Calculated properties

1. gas-phase dissociative ionization e⁻ + AlCpMe2 → AlCpMe + CH3⁺ + 2 e⁻: CCSD(T)//ωB97X-D3(BJ) (remark: not checked against measurements) minimum energy thermochemically required for the reaction at 0 K 13.10 eV